Computed values

monoclinic HfO2, oxygen-site fluorine adjacent to hafnium-site zirconium, charge 0, spin 1/2, on the O site with 3 Hf at a mean 2.08 Å, about C1 symmetry, nucleus: Hf with 7 O at 2.04 to 2.25 Å, 5.79 Å from the atom with the most spin
functional: PBEsol on HSE06 geometries
remark: hardly checked against measurements for such a metal; the isotropic part lacks core polarization
¹⁷⁷Hf isotropic hyperfine parameter a_iso: 6.97 MHz
axial part (A∥ − A_iso)/2 of the ¹⁷⁷Hf hyperfine tensor: -0.28 MHz

Al2O3 (amorphous, 7.2 surface OH per nm²), C atom (in a molecule with no bond to the surface; bonded to O and Ru; one of 3 alike) of intact adsorbed tricarbonyl(1,3-cyclohexadiene)ruthenium, coverage 0.90 per nm²
functional: PBEsol ΔSCF on r2SCAN+rVV10 geometries
remark: its lab check passed, but had no case like this; one small patch, and a learned potential made the glass; the surface is metastable, as it has a lower form
C 1s binding energy (referenced to the vacuum level of the adsorbate-free surface, calibrated to one measured line): 292.72 eV

hexagonal La2O3 (No. 164), oxygen-site carbon, net spin 0 μB at charge +4 and 1 μB at charge +3, in a metastable form at charge +4
functional: r2SCAN
remark: one charge is never the lowest (negative U); such energies were too low in their lab check
classical (Franck-Condon) emission energy for radiative electron capture at charge +4: 1.13 eV
vertical photoionisation energy for electron release from charge state +3: 3.52 eV

Ni3 Si1 (No. 221), silicon-site germanium, rich limits set by the pure elements or spontaneous vacancies, ignoring other compounds
functional: RPBE on r2SCAN geometries
remark: not checked against measurements
defect formation energy of dissolved Ge, Ni-rich chemical potentials, bulk Ge reference: -1.00 eV
defect formation energy of dissolved Ge, Si-rich chemical potentials, bulk Ge reference: 0.70 eV

hydroxylated α-cristobalite SiO2(101) (single silanols, 4.9 OH/nm²), gain peak (mostly the N-H stretch of NH bonded to Hf and N) in the infrared difference spectrum (after less before, reacting groups only, field normal to the surface, 20 cm-1 line width) of the step O-HfCl3* + Me2NNH2 → O-HfCl2(NHNMe2)* + HCl (earlier: HfCl4 binds at O-H and loses Cl as HCl), 1.6 nm² cell
functional: r2SCAN+rVV10
remark: such values missed their lab check in r2SCAN+rVV10; the product may have lower forms
harmonic normal-mode frequency: 3491 1/cm

amorphous In-Ga oxide (In:Ga = 1:2), 13 O atoms (those within 4 Å of the defect) at an O vacancy (charge +2; the missing O was bonded to 1 In and 2 Ga; nearest metals Ga at 2.0 Å, Ga at 2.3 Å, In at 2.5 Å, Ga at 2.9 Å and Ga at 3.1 Å)
functional: r2SCAN
remark: not checked against measurements; a learned potential made the glass; without the cell's charged background, about 0.2 eV higher per unit of positive charge
mean initial-state chemical shift in O 1s binding energy with respect to the same sites in the defect-free host: 0.33 eV

cation-codoped polar orthorhombic Hf0.5Zr0.5O2 containing Mg (6.25% of cation sites) and Ta (12.5% of cation sites), stress-free, one quasi-random Hf13Zr13Ta4Mg2O64 cell, uniform polarization reversal through the tetragonal structure
functional: r2SCAN
remark: not checked against measurements; the tetragonal structure is distorted
polarization switching barrier: 51.1 meV per formula unit
energy of the polarization-reversed state with respect to the starting state, for a fixed dopant arrangement: -8.9 meV per formula unit
spontaneous polarization P_s (half the switched charge along c): 49.6 μC cm⁻²

a-InZnO (In:Zn = 1:2), O atom (bonded to 3 In and 1 Zn; 3.53 Å from the defect) at interstitial H (charge -1; as H on metal; nearest metals Zn at 1.6 Å, In at 2.2 Å, Zn at 2.4 Å, In at 3.1 Å and Zn at 3.1 Å)
functional: r2SCAN
remark: not checked against measurements; a learned potential made the glass; usually not the lowest form at this charge; without the cell's charged background, about 0.2 eV higher per unit of positive charge; with the core hole its sign may differ
initial-state chemical shift of the O 1s binding energy from its mean in the defect-free film: 0.42 eV
defect-induced initial-state shift in the O 1s binding energy of the same atom: -0.05 eV

Zn-O bond cleavage in Zn(OH)(H2O)2-OZn(OH)(H2O)2 (a cluster model for In, Ga, Zn or Sn oxides such as IGZO or ITO) by aqueous HF, 3 further explicit waters, etchant at 1 mol/L, a path on which the metal first binds the new group
functional: ωB97M-V/SMD//B3LYP-D4
remark: this method missed its lab check; the change with temperature is unreliable; the metal has fewer neighbors than in many solids, so may react far more easily than its film; the metal may hold too few waters; ωB97M-V's barriers on metals are below measured ones; forms with a further bridge, which can be much lower, were left out
base-10 logarithm of the per-bond Eyring rate in s⁻¹ at 80 °C and an etchant concentration of 1 mol L⁻¹: 7.9

Si (No. 227), Ar_i at the interstitial-type Frank partial, Burgers vector 1/3⟨111⟩, line along ⟨110⟩, fault plane (111), core structure: 5/7 ring, with every atom fourfold, one defect per 15.4 Å of line
functional: HSE06 on r2SCAN geometries
remark: the same calculation in r2SCAN missed its lab check
E_b to the dislocation (q = 0, E_b > 0 attractive): 2.92 eV
E_b to the dislocation (q = -1, E_b > 0 attractive): 3.42 eV

pristine Mo(110), Ti atom (bonded to 4 O) of intact adsorbed Ti(OiPr)4, coverage 0.65 per nm²
functional: PBEsol ΔSCF on r2SCAN+rVV10 geometries
remark: its lab check passed, but had no case like this; its calibration, in a metal, may not carry over; less sure for a transition metal in a compound
BE(Ti 2p3/2) relative to the Fermi edge with single-line experimental calibration: 455.40 eV

hafnon (HfSiO4), silicon-site aluminum adjacent to an oxygen vacancy, charge 0, spin 1/2, about Cs symmetry, nucleus: O with 1 Al at 1.72 Å and 2 Hf at 2.04 to 2.20 Å, 1.72 Å from the atom with the most spin, mean of 2 alike
functional: PBEsol on HSE06 geometries
¹⁷O Fermi contact term: -13.0 MHz
electron–nuclear dipolar coupling constant T for ¹⁷O (A∥ = A_iso + 2T): -3.67 MHz
nuclear quadrupole coupling constant of ¹⁷O: 1.44 MHz
∫(ρ↑ − ρ↓) dV over the atom's Voronoi cell: 0.023 electrons

reaction Rh(MeCp)(chd)* → Rh(MeCp)* + chd* on Rh(211) precovered with 1.7 (MeCp) per nm², 1.78 nm² cell, chd: 1,3-cyclohexadiene
functional: harmonic transition-state theory on RPBE//rev-vdW-DF2
remark: the layer has a lower arrangement that the search missed; DFT didn't follow the whole path; may be too fast, as any rise to the separated fragments isn't counted
log10 of the unblocked reaction probability per gas-surface encounter at 300 °C (no blocking by the layer): -29.4

C-doped AlAs (F-43m, 6.25% of As sites substituted, 1.4×10²¹ cm⁻³), periodic array of neutral dopants, at the undoped r2SCAN lattice, no spin-orbit coupling
functional: LAK on r2SCAN geometries
remark: the same calculation in HSE06 missed its lab check
calculated ΔE_g (undoped host, same hole density, jellium background): 0.042 eV
optical mass m_opt with the acceptors replaced by host atoms and jellium at the same hole count: 0.598 m₀
bare plasma frequency ω_p of the pristine host at equal hole density in a uniform neutralising background: 1.77 eV

wurtzite AlN (P63mc), P on Al's site, charge 0, C3v symmetry
functional: r2SCAN
average P–N bond length over 3 bonds to the defect P: 1.777 Å
net μ_spin: 0 Bohr magnetons

C1 N4 Si2 (No. 41), silicon-site platinum
functional: r2SCAN
shortest Pt–N bond length, q = +2: 1.88 Å
off-center distance of the Pt dopant, charge state +2: 0.33 Å
shortest Pt–N bond length, q = +1: 1.92 Å
off-center distance of the Pt dopant, charge state +1: 0.39 Å
shortest Pt–N bond length, q = 0: 2.00 Å
off-center distance of the Pt dopant, charge state 0: 0.46 Å